DFT results

Compound  Symmetry  Method  Computed direct band gap [eV]
RbPbCl₃  I4/mcm, No. 140  DFT (PBEsol)  2.174